First-principles data

Within PBEsol, neutral hydrogen at an interstitial site (H_i) in AlAsIn2N2 (No. 156) (24 atoms/cell) is found to have a density of electronic states g(E) within roughly 0.4 eV on either side of the Fermi level of 0.115 states/eV per atom.
The (100) surface of Nb2Pd (I4/mcm) (12.6 Å film) was studied in r²SCAN, where its density of electronic states g(E) within roughly 0.2 eV on either side of the Fermi level equals 1.033 states/eV per atom.
Within r²SCAN, Mg substituting for Ti (site 1 of 3) in NbTi5C6 (P-3m1) (1 in 20) is found to have a substitution energy of 4.36 eV.
Within rVV10, a neutral germanium-on-tellurium antisite defect (GeTe) (site 4 of 4) in Ge7SSe2Te4 (No. 8) (42 atoms per supercell, pure elements as reference) (remark: doubtful: it includes the strain energy of another functional's geometry) is found to have an E_form of 1.28 eV.
The (100) surface of BaCrS2 (P4/nmm) (6.8 Å film) was studied in HSE06, where its total magnetic moment per atom equals 1.00 μB per atom.
Within HSE12s+SOC, the (001) surface of IrBiSe (P213) (9.4 Å film) is found to have a calculated lowest direct bandgap of 0.551 eV.
Within r2SCAN+D3(BJ)-ATM, GePdZr (No. 62) is found to have an atomic volume of 17.0 Å^3/atom.
GePd2Sc2 (No. 15) was studied in optB88-vdW, where its density of electronic states g(E) within roughly 0.4 eV on either side of the Fermi level equals 0.570 states/eV per atom.
the CuMoTi2(110) surface (No. 123) (thickness t = 6.7 Å) was studied in LDA, where its work function φ equals 4.24 eV.
Within PBEsol, CrV7 (No. 139) (remark: without LO-TO splitting) is found to have a highest optical phonon frequency at Γ of 286 cm⁻¹.
A neutral As vacancy (site 1 of 2) in Y8SiAs4S3 (R-3m) (32-atom cell, from the pure elements) was studied in r2SCAN+SOC (remark: doubtful: it includes the strain energy of another functional's geometry), where its E_form equals 4.10 eV.
The neutral magnesium self-interstitial (Mg_i) in In4Mg4Sn (No. 139) (27 atoms/cell) was studied in PBEsol, where its density of electronic states g(E) within roughly 0.4 eV on either side of the Fermi level equals 0.389 states/eV per atom.
A neutral silver-on-platinum antisite defect (AgPt) (next to 12 Pt) in AgPt7 (No. 225) (32 atoms/cell) was studied in PBEsol, where its density of electronic states g(E) within roughly 0.4 eV on either side of the Fermi level equals 1.129 states/eV per atom.
Within r²SCAN, Au7Ge2In (No. 139) (remark: without LO-TO splitting) is found to have a highest optical phonon frequency at Γ of 166 cm⁻¹.
Within HSE03, N4TaW3 (No. 25) is found to have a density of electronic states g(E) within roughly 0.4 eV on either side of the Fermi level of 0.389 states/eV per atom.
Within r2SCAN+rVV10, the (001) surface of NiB (Cmcm) (10.4 Å film) (remark: doubtful: it includes the strain energy of another functional's geometry) is found to have a specific surface energy of 3.01 J/m^2.
Within PET-OMAD-S (machine-learned potential), AgAu2CuGe8P8 (No. 3) is found to have an elastic Debye temperature θ_D of 231.8 K.
FeCo3Pt (P21/m) was studied in PBEsol+DMFT, where its long-time d-shell moment in the paramagnet (maximum over sites) equals 2.391 μ_B and its max. instantaneous d moment equals 2.698 μ_B.
A sheet of Hf5S7Se3 (Cm) (2 layers) was studied in r2SCAN+D3(BJ) (remark: doubtful), where its CBM effective mass equals 0.45 m_e.
Within PBEsol, the Ge2NSc2Y2(100) surface (No. 139) (thickness t = 6.4 Å) is found to have a work function φ of 3.40 eV.
A neutral vacancy on the cadmium sublattice (VCd) (site 1 of 4) in Cd5Hg3Te8 (No. 81) (32 atoms/cell) was studied in r²SCAN, where its average outward movement of the atoms coordinating the defect site equals -0.259 Å and its largest atomic shift in the host crystal equals 0.262 Å.
Bismuth substituting for tin (BiSn) in SeSn (No. 87) (1 of 12 replaced) was studied in SevenNet-0 (machine-learned potential), where its substitution energy equals 0.29 eV.
the Bi2Ca3Sb(10-10) surface (No. 193) (thickness t = 21.5 Å) was studied in r2SCAN+SOC (remark: doubtful), where its work function φ equals 3.61 eV.
the AuS4V2(110) surface (No. 44) (thickness t = 15.3 Å) was studied in r2SCAN+SOC, where its calculated E_gap equals 0.00 eV.